Simulation summary

[PBEsol+DMFT] Nb3WMo8(001) surface (Immm, #71), film 9.5 angstroms in thickness: largest persistent d-electron local moment in the paramagnet = 0.289 Bohr magnetons, largest instantaneous d-shell magnetic moment = 1.875 Bohr magnetons, quasi-particle mass in units of the bare band mass = 1.139
[PBEsol+DMFT] Hf3TiZr4O4 (P3m1, #156): largest persistent d-electron local moment in the paramagnet = 0.084 Bohr magnetons, largest instantaneous d-shell magnetic moment = 1.480 Bohr magnetons, quasi-particle mass in units of the bare band mass = 1.043
[PBEsol+DMFT] TaTiP2 (Pc, #7): largest persistent d-electron local moment in the paramagnet = 0.154 Bohr magnetons, largest instantaneous d-shell magnetic moment = 1.605 Bohr magnetons, quasi-particle mass in units of the bare band mass = 1.099
[PBEsol+DMFT] Cr3Mn4(001) surface (I4/mmm, #139), film 9.7 angstroms in thickness: largest persistent d-electron local moment in the paramagnet = 0.729 Bohr magnetons, largest instantaneous d-shell magnetic moment = 2.254 Bohr magnetons, quasi-particle mass in units of the bare band mass = 1.665
[PBEsol+DMFT] Ta2NbCoWMo4 (Cm, #8): largest persistent d-electron local moment in the paramagnet = 0.740 Bohr magnetons, largest instantaneous d-shell magnetic moment = 1.763 Bohr magnetons, quasi-particle mass in units of the bare band mass = 1.455
[PBEsol+DMFT] ZrVPt6 (P4/mmm, #123): largest persistent d-electron local moment in the paramagnet = 1.553 Bohr magnetons, largest instantaneous d-shell magnetic moment = 2.289 Bohr magnetons
[PBEsol+DMFT] MnPt4PdAs (P4/mmm, #123), Re_Mn defect, on 1 of 4 sublattice sites: largest persistent d-electron local moment in the paramagnet = 4.170 Bohr magnetons, largest instantaneous d-shell magnetic moment = 4.241 Bohr magnetons
[PBEsol+DMFT] wurtzite-derived zinc silicon nitride, Fe_Si defect, on 1 of 8 sublattice sites: largest persistent d-electron local moment in the paramagnet = 3.800 Bohr magnetons, largest instantaneous d-shell magnetic moment = 3.933 Bohr magnetons
[PBEsol+DMFT] NbTe2 (niobium ditelluride) (P63/mmc, #194), two-dimensional crystal, 3-layer: largest persistent d-electron local moment in the paramagnet = 0.264 Bohr magnetons, largest instantaneous d-shell magnetic moment = 1.776 Bohr magnetons, quasi-particle mass in units of the bare band mass = 1.157
[PBEsol+DMFT] Ru2IrCo2 (R3m, #160): largest persistent d-electron local moment in the paramagnet = 0.510 Bohr magnetons, largest instantaneous d-shell magnetic moment = 1.577 Bohr magnetons
[PBEsol+DMFT] Ca2NiZn7 (C222, #21), Ag_Zn defect (site 2 of 5), on 1 of 21 sublattice sites: largest persistent d-electron local moment in the paramagnet = 0.060 Bohr magnetons, largest instantaneous d-shell magnetic moment = 0.871 Bohr magnetons
[PBEsol+DMFT] VW4CrN6 (P3m1, #156), Cu_Cr defect, on 1 of 4 sublattice sites: largest persistent d-electron local moment in the paramagnet = 1.338 Bohr magnetons, largest instantaneous d-shell magnetic moment = 2.322 Bohr magnetons
[PBEsol+DMFT] VMo2TaS8 (Pmm2, #25), Bi_Mo defect (site 2 of 2), on 1 of 4 sublattice sites: largest persistent d-electron local moment in the paramagnet = 0.301 Bohr magnetons, largest instantaneous d-shell magnetic moment = 1.804 Bohr magnetons
[PBEsol+DMFT] Ga2MnWO8(100) surface (Cmmm, #65), film 9.5 angstroms in thickness: largest persistent d-electron local moment in the paramagnet = 3.928 Bohr magnetons, largest instantaneous d-shell magnetic moment = 4.016 Bohr magnetons
[PBEsol+DMFT] fcc palladium, Re_Pd defect, on 1 of 27 sublattice sites: largest persistent d-electron local moment in the paramagnet = 0.103 Bohr magnetons, largest instantaneous d-shell magnetic moment = 0.744 Bohr magnetons
[PBEsol+DMFT] RuCuO4 (Pnc2): largest persistent d-electron local moment in the paramagnet = 0.325 Bohr magnetons, largest instantaneous d-shell magnetic moment = 1.738 Bohr magnetons
[PBEsol+DMFT] Ru3Ir2Co5 (P3m1, #156), Fe_Co defect (site 1 of 5), with 20% iron: largest persistent d-electron local moment in the paramagnet = 1.742 Bohr magnetons, largest instantaneous d-shell magnetic moment = 2.383 Bohr magnetons
[PBEsol+DMFT] CoZn8 (P-62m, #189): largest persistent d-electron local moment in the paramagnet = 0.479 Bohr magnetons, largest instantaneous d-shell magnetic moment = 1.356 Bohr magnetons, quasi-particle mass in units of the bare band mass = 1.585
[PBEsol+DMFT] Hf4Cr2CN5 (P-3m1, #164), neutral Vac_N defect (next to 6 Cr), calculated in a cell of 48 atoms: largest persistent d-electron local moment in the paramagnet = 2.287 Bohr magnetons, largest instantaneous d-shell magnetic moment = 2.679 Bohr magnetons
[PBEsol+DMFT] Mn8Co4Si3Ge (P-43m, #215): largest persistent d-electron local moment in the paramagnet = 2.869 Bohr magnetons, largest instantaneous d-shell magnetic moment = 3.175 Bohr magnetons
[PBEsol+DMFT] PdPb2 (I4/mcm, #140): largest persistent d-electron local moment in the paramagnet = 0.019 Bohr magnetons, largest instantaneous d-shell magnetic moment = 0.668 Bohr magnetons, quasi-particle mass in units of the bare band mass = 1.008
[PBEsol+DMFT] InMnGaF6 (P312, #149): largest persistent d-electron local moment in the paramagnet = 4.919 Bohr magnetons, largest instantaneous d-shell magnetic moment = 4.927 Bohr magnetons
[PBEsol+DMFT] Hf2VS3Se3 (P1): largest persistent d-electron local moment in the paramagnet = 1.190 Bohr magnetons, largest instantaneous d-shell magnetic moment = 2.014 Bohr magnetons
[PBEsol+DMFT] NbRh (P4/mmm, #123): largest persistent d-electron local moment in the paramagnet = 0.136 Bohr magnetons, largest instantaneous d-shell magnetic moment = 1.728 Bohr magnetons
[PBEsol+DMFT] ZrNb3Ti2Ge4 (Amm2, #38): largest persistent d-electron local moment in the paramagnet = 0.081 Bohr magnetons, largest instantaneous d-shell magnetic moment = 1.735 Bohr magnetons, quasi-particle mass in units of the bare band mass = 1.109
[PBEsol+DMFT] CrPt6Sb (P4/mmm, #123), neutral Vac_Cr defect, calculated in a cell of 32 atoms: largest persistent d-electron local moment in the paramagnet = 4.005 Bohr magnetons, largest instantaneous d-shell magnetic moment = 4.143 Bohr magnetons
[PBEsol+DMFT] RhSeI (P21/m, #11): largest persistent d-electron local moment in the paramagnet = 0.000 Bohr magnetons, largest instantaneous d-shell magnetic moment = 1.160 Bohr magnetons
[PBEsol+DMFT] VFeSb(11-20) surface (P63/mmc, #194), film 6.5 angstroms in thickness: largest persistent d-electron local moment in the paramagnet = 1.633 Bohr magnetons, largest instantaneous d-shell magnetic moment = 2.236 Bohr magnetons, quasi-particle mass in units of the bare band mass = 2.535
[PBEsol+DMFT] Mn2AlCoC4 (C2, #5): largest persistent d-electron local moment in the paramagnet = 0.449 Bohr magnetons, largest instantaneous d-shell magnetic moment = 1.923 Bohr magnetons, quasi-particle mass in units of the bare band mass = 1.387
[PBEsol+DMFT] MnCuGa (P-62m, #189), Al_Ga defect, on 1 of 9 sublattice sites: largest persistent d-electron local moment in the paramagnet = 3.127 Bohr magnetons, largest instantaneous d-shell magnetic moment = 3.365 Bohr magnetons
[PBEsol+DMFT] delafossite ScCuO2 (R-3m, #166), Nb_Sc defect, on 1 of 7 sublattice sites: largest persistent d-electron local moment in the paramagnet = 1.688 Bohr magnetons, largest instantaneous d-shell magnetic moment = 2.020 Bohr magnetons
[PBEsol+DMFT] Y2Ni2Si (C2/m, #12): largest persistent d-electron local moment in the paramagnet = 0.047 Bohr magnetons, largest instantaneous d-shell magnetic moment = 0.998 Bohr magnetons, quasi-particle mass in units of the bare band mass = 1.094